First-principles data

## W2Si in Fddd
r2SCAN results
density: 15.21 g/cm³
energy above competing phases: -1 meV/atom
cohesive energy: 7.03 eV/atom
states at Fermi level: 0.39 per eV per atom

## Ca3ErPd4 in P4/mmm
r2SCAN results
bulk modulus: 66 GPa

## AgZnGaSe₃ in Cm, (001) surface
r2SCAN+rVV10 results
surface energy: 0.55 J/m²

## ThRhCd₂ in Cmcm, (023) surface
r2SCAN results
work function: 3.57 eV